## amorphous HfO2 with 6.7 OH/nm², reaction C6H11* + H2 → C6H12 + H* at a full inhibitor layer of 3-hexyne (bound by hexyne + H* → C6H11*; 2.5 per nm²), 1.19 nm² cell, gas at 10 Pa
transition-state theory on optB88-vdW//r²SCAN+rVV10 results
remark: r2SCAN+rVV10 missed its lab check on layers' densities and losses; a higher saddle may lie on the way; one patch of a glass that a learned potential made; with estimated vibrations
log10 of the site-normalised net rate (s⁻¹) at 150 °C, parallel reactions not considered: -32.2
log10 of the site-normalised net rate (s⁻¹) at 250 °C, parallel reactions not considered: -25.4
log10 of the site-normalised net rate (s⁻¹) at 350 °C, parallel reactions not considered: -20.9
log10 of the site-normalised net rate (s⁻¹) at 450 °C, parallel reactions not considered: -17.6

## amorphous Al2O3 with 7.2 OH/nm², reaction O-H* + MoCl5 → O-MoCl4* + HCl at a full inhibitor layer of ethanethiol (bound by EtSH + OH* → C2H5S* + H2O; 4.5 per nm²), less one molecule per cell,, 1.11 nm² cell, gas at 10 Pa
transition-state theory on HSE06-D3(BJ)//r²SCAN+rVV10 results
remark: not checked against measurements; one patch of a glass that a learned potential made; the slab has a lower form; with estimated vibrations
log10 of the site-normalised net rate (s⁻¹) at 250 °C, parallel reactions not considered: 4.1
log10 of the site-normalised net rate (s⁻¹) at 400 °C, parallel reactions not considered: 3.9
log10 of the site-normalised net rate (s⁻¹) at 550 °C, parallel reactions not considered: 3.2

## amorphous SiO2 with 4.1 OH/nm², reaction O-H* + HfCp(NMe2)3 → O-Hf(NMe2)3* + CpH (HfCp(NMe2)3 = (cyclopentadienyl)tris(dimethylamido)hafnium), 1.45 nm² cell, gas at 10 Pa
transition-state theory on HSE06-D3(BJ)//r²SCAN+rVV10 results
remark: r2SCAN+rVV10 missed its lab check on sticking probabilities; a lower path may exist; includes a surface proton's move; one patch of a glass that a learned potential made; the slab has a lower form; with estimated vibrations
log10 of the site-normalised net rate (s⁻¹) at 150 °C, parallel reactions not considered: -9.4
log10 of the site-normalised net rate (s⁻¹) at 250 °C, parallel reactions not considered: -8.5
log10 of the site-normalised net rate (s⁻¹) at 350 °C, parallel reactions not considered: -8.0
log10 of the site-normalised net rate (s⁻¹) at 450 °C, parallel reactions not considered: -7.5

## clean (110) surface of tungsten, reaction HfCp(NMe2)3 → C11H22HfN3* + H* (by C-H scission; HfCp(NMe2)3 = (cyclopentadienyl)tris(dimethylamido)hafnium) at a full inhibitor layer of aniline (bound by aniline → C6H6N* + ½ H2; 2.0 per nm²), 1.48 nm² cell, gas at 10 Pa
transition-state theory on r²SCAN+rVV10 results
remark: not checked against measurements; assumes that the H is carried off; its electronic state is in doubt; with estimated vibrations
log10 of the site-normalised net rate (s⁻¹) at 150 °C, parallel reactions not considered: 0.2
log10 of the site-normalised net rate (s⁻¹) at 250 °C, parallel reactions not considered: -1.2
log10 of the site-normalised net rate (s⁻¹) at 350 °C, parallel reactions not considered: -2.1

## clean (0001) surface of ruthenium, reaction [C4H9S]* + Hf(NEtMe)4 → NEtMe* + [C4H9S]Hf(NEtMe)3 (Hf(NEtMe)4 = tetrakis(ethylmethylamido)hafnium) at a full inhibitor layer of butanethiol (bound by BuSH → C4H9S* + ½ H2; 5.7 per nm²), less one molecule per cell,, 1.57 nm² cell, gas at 10 Pa
transition-state theory on optB88-vdW//r²SCAN+rVV10 results
remark: not checked against measurements; from a constrained structure, not a true saddle; the final products' energy is unknown; with estimated vibrations
log10 of the site-normalised net rate (s⁻¹) at 150 °C, parallel reactions not considered: -62.0
log10 of the site-normalised net rate (s⁻¹) at 250 °C, parallel reactions not considered: -51.5
log10 of the site-normalised net rate (s⁻¹) at 350 °C, parallel reactions not considered: -44.3

## amorphous Si3N4 with 4.3 NH2 and 4.3 NH per nm², reaction [C4H7O2]* + MoO2Cl2 → Cl* + [C4H7O2]MoO2Cl at a full inhibitor layer of butanoic acid (bound by nPrCOOH + NH2* → C4H7O2* + NH3; 4.3 per nm²), less one molecule per cell,, 1.16 nm² cell, gas at 10 Pa
transition-state theory on rev-vdW-DF2//r²SCAN+rVV10 results
remark: not checked against measurements; an unconfirmed saddle; its edge-sharing tetrahedra may be unusually reactive; one patch of a glass that a learned potential made; the slab has a lower form; with estimated vibrations
log10 of the site-normalised net rate (s⁻¹) at 250 °C, parallel reactions not considered: -9.9
log10 of the site-normalised net rate (s⁻¹) at 400 °C, parallel reactions not considered: -7.8
log10 of the site-normalised net rate (s⁻¹) at 550 °C, parallel reactions not considered: -6.5

## bare Cu(111), reaction [C11H19O2]* + HfCp(NMe2)3 → NMe2* + [C11H19O2]Hf(C5H5)(NMe2)2* (HfCp(NMe2)3 = (cyclopentadienyl)tris(dimethylamido)hafnium) at a full inhibitor layer of 2,2,6,6-tetramethyl-3,5-heptanedione (enol) (bound by Hthd → C11H19O2* + ½ H2; 1.3 per nm²), 1.48 nm² cell, gas at 10 Pa
transition-state theory on rev-vdW-DF2//r²SCAN+rVV10 results
remark: not checked against measurements; a product has no bond to the surface, and might desorb; from a constrained structure, not a true saddle; the top may be a constrained point on the way into the layer; with estimated vibrations
log10 of the site-normalised net rate (s⁻¹) at 150 °C, parallel reactions not considered: -12.7
log10 of the site-normalised net rate (s⁻¹) at 250 °C, parallel reactions not considered: -10.8
log10 of the site-normalised net rate (s⁻¹) at 350 °C, parallel reactions not considered: -9.5

## amorphous Ta2O5 with 4.7 OH per nm², reaction O-H* + MoO2Cl2 → O-MoOCl2(OH)* at a full inhibitor layer of trimethoxy(propyl)silane (bound by Si(nPr)(OMe)3 + H* → SiC5H13O2* + CH4O; 1.6 per nm²), 1.27 nm² cell, gas at 10 Pa
transition-state theory on HSE06-D3(BJ)//r²SCAN+rVV10 results
remark: not checked against measurements; one patch of a glass that a learned potential made; the product can fall back, so it assumes a further step that takes 1 s; the slab has a lower form; with estimated vibrations
log10 of the site-normalised net rate (s⁻¹) at 250 °C, parallel reactions not considered: -4.5
log10 of the site-normalised net rate (s⁻¹) at 400 °C, parallel reactions not considered: -6.0
log10 of the site-normalised net rate (s⁻¹) at 550 °C, parallel reactions not considered: -7.4

## clean (110) surface of molybdenum, reaction SiMe3(OMe) → C4H11OSi* + H* (by C-H scission; SiMe3(OMe) = methoxytrimethylsilane), 1.12 nm² cell, gas at 10 Pa
transition-state theory on r²SCAN+rVV10 results
remark: this method missed its lab check on sticking probabilities; assumes that the H is carried off; with estimated vibrations
log10 of the site-normalised net rate (s⁻¹) at 150 °C, parallel reactions not considered: 4.4
log10 of the site-normalised net rate (s⁻¹) at 250 °C, parallel reactions not considered: 4.3
log10 of the site-normalised net rate (s⁻¹) at 350 °C, parallel reactions not considered: 4.0
log10 of the site-normalised net rate (s⁻¹) at 450 °C, parallel reactions not considered: 3.6

## amorphous TiO2 with 4.1 OH/nm², reaction O-H* + MoCl5 → O-MoCl4* + HCl at a full inhibitor layer of bis(dimethylamino)dimethylsilane (bound by SiMe2(NMe2)2 + H* → SiC4H12N* + C2H7N; 2.0 per nm²), 1.46 nm² cell, gas at 10 Pa
transition-state theory on HSE06-D3(BJ)//r²SCAN+rVV10 results
remark: not checked against measurements; its electronic state is in doubt; one patch of a glass that a learned potential made; the adsorbed precursor is ionized, so this holds only at about one per cell; with estimated vibrations
log10 of the site-normalised net rate (s⁻¹) at 250 °C, parallel reactions not considered: 2.6
log10 of the site-normalised net rate (s⁻¹) at 400 °C, parallel reactions not considered: 2.0
log10 of the site-normalised net rate (s⁻¹) at 550 °C, parallel reactions not considered: 1.6